| Formula | System | Functional | Remark | Result |
|---|---|---|---|---|
| Cu2O(100) with bridging OH at an areal density of 5.6/nm², standing in for copper's native oxide | reaction O-H* + MoCp2H2 → O-MoH2(C5H5)* + CpH (with that O pulled off the surface; MoCp2H2 = bis(cyclopentadienyl)dihydridomolybdenum), 1.43 nm² surface unit cell, gas-phase pressure of 10 Pa | transition-state theory on rev-vdW-DF2//r2SCAN+rVV10 | this method missed its lab check on sticking probabilities; other bonds change too; with estimated vibrations | log10 of the reverse rate constant in s⁻¹ (250 °C) 4.7 |
| a-SiO2 with a surface OH coverage of 4.1 per nm² | reaction C4H10O3P* + H* → BuPO3H2 at a full inhibitor layer of butylphosphonic acid (bound by BuPO3H2 + OH* → PC4H10O3* + H2O; 3.4 per nm²), 1.45 nm² surface unit cell | transition-state theory on rev-vdW-DF2//r2SCAN+rVV10 | r2SCAN+rVV10 missed its lab check on layers' densities and losses; one patch of a glass that a learned potential made; other bonds change too; the slab has a lower form | log10 of the reverse rate constant in s⁻¹ (250 °C) 2.0; Arrhenius activation energy of desorption of the gaseous product (250 °C) 2.54 eV; log10 of the rate constant of desorption of the gaseous product in s⁻¹ (250 °C) -4.1 |
| W(110) (clean surface) | reaction [C4H9O3P]H* + MoO2Cl2 → [C4H9O3P]MoOCl2(OH)* at a full inhibitor layer of butylphosphonic acid (bound by BuPO3H2 → PC4H10O3* + ½ H2; 5.4 per nm²), less one molecule per cell,, 1.48 nm² surface unit cell, gas-phase pressure of 10 Pa | transition-state theory on rev-vdW-DF2//r2SCAN+rVV10 | not checked against measurements; from a constrained structure, not a true saddle; its electronic state is in doubt; other bonds change too; the reference layer relaxed to a lower form; the top may be a constrained point on the way into the layer; with estimated vibrations | log10 of the reverse rate constant in s⁻¹ (400 °C) 2.7 |
| disordered RuO2 adlayer on Ru(0001) with surface OH coverage of 3.8 per nm² (model of native RuOx on Ru) | reaction O-H* + RuO4 → O-RuO3(OH)*, 1.57 nm² surface unit cell, gas-phase pressure of 10 Pa | transition-state theory on rev-vdW-DF2//r2SCAN+rVV10 | this method missed its lab check on sticking probabilities; its electronic state is in doubt; one patch of a glass that a learned potential made; other bonds change too | log10 of the reverse rate constant in s⁻¹ (250 °C) 4.7 |
| a-Al2O3 with a surface OH coverage of 7.2 per nm² | reaction OH* + HCOOH → O2CH* + H2O, 1.11 nm² surface unit cell, gas-phase pressure of 10 Pa | transition-state theory on r2SCAN+rVV10 | this method missed its lab check on sticking probabilities; one patch of a glass that a learned potential made; the slab has a lower form; with estimated vibrations | log10 of the reverse rate constant in s⁻¹ (250 °C) 11.6; log10 of the reaction probability per collision (250 °C) -0.1 |
| Mo(110) (clean surface) | reaction acetone → C3H5O* + H* (by C-H scission), 1.12 nm² surface unit cell, gas-phase pressure of 10 Pa | transition-state theory on rev-vdW-DF2//r2SCAN+rVV10 | this method missed its lab check on sticking probabilities | log10 of the reverse rate constant in s⁻¹ (250 °C) 3.6; log10 of the reaction probability per collision (250 °C) 0.0 |
| Cu(111) (clean surface) | reaction HfCl4 → HfCl3* + Cl* at a full inhibitor layer of butanethiol (bound by BuSH → C4H9S* + ½ H2; 6.1 per nm²), 1.48 nm² surface unit cell, gas-phase pressure of 10 Pa | transition-state theory on rev-vdW-DF2//r2SCAN+rVV10 | not checked against measurements; a higher saddle may lie on the way; a product has no bond to the surface, and might desorb; an inhibitor lifts off the surface, over an unknown barrier; includes a rearrangement of the surface; the inhibitors move aside, over an unknown barrier; with estimated vibrations | log10 of the reverse rate constant in s⁻¹ (250 °C) -4.5 |
| a-Si3N4 surface bearing 4.3 NH2 groups and 4.3 NH groups per nm² | reaction N-H* + Hf(NMe2)4 → N-Hf(NMe2)3* + HNMe2 (Hf(NMe2)4 = tetrakis(dimethylamido)hafnium), 1.16 nm² surface unit cell, gas-phase pressure of 10 Pa | transition-state theory on optB88-vdW//r2SCAN+rVV10 | r2SCAN+rVV10 missed its lab check on sticking probabilities; crowded by its periodic images; includes a surface proton's move; its edge-sharing tetrahedra may be unusually reactive; one patch of a glass that a learned potential made; the slab has a lower form | log10 of the reverse rate constant in s⁻¹ (250 °C) 12.8 |
| bare TiN(100) | reaction MoO2Cl2 → MoO2Cl* + Cl* at a full inhibitor layer of pivalic acid (bound by tBuCOOH → C5H9O2* + ½ H2; 3.9 per nm²), 1.78 nm² cell, gas at 10 Pa | transition-state theory on rev-vdW-DF2//r2SCAN+rVV10 | not checked against measurements; a product has no bond to the surface, and might desorb; its electronic state is in doubt; the reference layer relaxed to a lower form; with estimated vibrations | log10 of the reverse rate constant in s⁻¹ (400 °C) 7.6 |
| a-HfO2 with a surface OH coverage of 6.7 per nm² | reaction [C4H4N]* + HfCl4 → Cl* + [C4H4N]HfCl3 at a full inhibitor layer of pyrrole (bound by pyrrole + OH* → C4H4N* + H2O; 3.3 per nm²), less one molecule per cell,, 1.19 nm² surface unit cell, gas-phase pressure of 10 Pa | transition-state theory on HSE06-D3(BJ)//r2SCAN+rVV10 | not checked against measurements; from a constrained structure, not a true saddle; in the adsorbed product the ligand only bridges to the surface; one patch of a glass that a learned potential made; the products lie above the transition state; with estimated vibrations | log10 of the reverse rate constant in s⁻¹ (250 °C) 11.4 |
| a-Ta2O5 with a surface OH coverage of 4.7 per nm² | reaction O-H* + Ru(PhEt)(Et-chd) → O-Ru(PhEt)(Et-chd·H)* (Ru(PhEt)(Et-chd) = (1-ethyl-1,4-cyclohexadiene)(ethylbenzene)ruthenium), 1.27 nm² surface unit cell, gas-phase pressure of 10 Pa | transition-state theory on ωB97M-V//r2SCAN+rVV10 | r2SCAN+rVV10 missed its lab check on sticking probabilities; a lower path may exist; a structure isn't fully relaxed; one patch of a glass that a learned potential made; the path runs on past a lower product; the slab has a lower form; with estimated vibrations | log10 of the reverse rate constant in s⁻¹ (250 °C) 11.5 |
| Ru(0001) (clean surface) | reaction Ru(tmm)(CO)3 → Ru(tmm)(CO)2* + CO* (Ru(tmm)(CO)3 = tricarbonyl(trimethylenemethane)ruthenium) at a full inhibitor layer of benzotriazole (bound by benzotriazole → C6H5N3*; 1.9 per nm²), less one molecule per cell,, 1.57 nm² surface unit cell, gas-phase pressure of 10 Pa | transition-state theory on optB88-vdW//r2SCAN+rVV10 | not checked against measurements; with estimated vibrations | log10 of the reverse rate constant in s⁻¹ (250 °C) 10.9; log10 of the forward rate per site in s⁻¹, ignoring the reverse reaction (250 °C) 4.2 |
| bare TiSi2(001) in the C54 phase | reaction HfCl4 → HfCl3* + Cl* at a full inhibitor layer of butanal (bound by butanal → C4H7O* + H*; 3.8 per nm²), less one molecule per cell,, 1.57 nm² surface unit cell, gas-phase pressure of 10 Pa | transition-state theory on optB88-vdW//r2SCAN+rVV10 | not checked against measurements; other bonds change too; the inhibitors move aside, over an unknown barrier; the slab has a lower form; with estimated vibrations | log10 of the reverse rate constant in s⁻¹ (250 °C) 12.5; log10 of the forward rate per site in s⁻¹, ignoring the reverse reaction (250 °C) 4.1 |
| a-MoO3 surface (4.1 OH nm⁻²) representing the native oxide of molybdenum | reaction O-H* + Ru(tmm)(CO)3 → O-Ru(CO)3(tmm·H)* (Ru(tmm)(CO)3 = tricarbonyl(trimethylenemethane)ruthenium) at a full inhibitor layer of (dimethylamino)trimethylsilane (bound by SiMe3(NMe2) + H* → SiC3H9* + C2H7N; 2.7 per nm²), less one molecule per cell,, 1.46 nm² surface unit cell, gas-phase pressure of 10 Pa | transition-state theory on r2SCAN+rVV10 | not checked against measurements; from a constrained structure, not a true saddle; one patch of a glass that a learned potential made; with estimated vibrations | log10 of the reverse rate constant in s⁻¹ (250 °C) 5.7 |
| hydroxylated hexagonal La2O3(0001) (10.0 OH/nm²) | reaction O-H* + HfCl4 → O-HfCl3* + HCl, 1.20 nm² surface unit cell, gas-phase pressure of 10 Pa | transition-state theory on optB88-vdW//r2SCAN+rVV10 | r2SCAN+rVV10 missed its lab check on sticking probabilities; a higher saddle may lie on the way; other bonds change too; the saddle may be that of another motion; the slab has a lower form; the surface has many forms, and lower ones may exist; with estimated vibrations | log10 of the reverse rate constant in s⁻¹ (250 °C) 10.8; log10 of the reaction probability per collision (250 °C) 0.0 |
| m-ZrO2(-111) hydroxylated with 4.5 bridging OH nm⁻² | reaction O-H* + SiMe3(NMe2) → O-SiMe3* + HNMe2 (SiMe3(NMe2) = (dimethylamino)trimethylsilane), 1.33 nm² surface unit cell, gas-phase pressure of 10 Pa | transition-state theory on optB88-vdW//r2SCAN+rVV10 | r2SCAN+rVV10 missed its lab check on sticking probabilities | log10 of the reverse rate constant in s⁻¹ (250 °C) -1.5; log10 of the reaction probability per collision (250 °C) -5.0 |
| Pt(111) (clean surface) | reaction Ru(chd)(CO)3 → C9H7O3Ru* + H* (by C-H scission; Ru(chd)(CO)3 = tricarbonyl(1,3-cyclohexadiene)ruthenium), 1.07 nm² surface unit cell, gas-phase pressure of 10 Pa | transition-state theory on r2SCAN+rVV10 | this method missed its lab check on sticking probabilities; its electronic state is in doubt; other bonds change too; with estimated vibrations | log10 of the reverse rate constant in s⁻¹ (250 °C) 2.9 |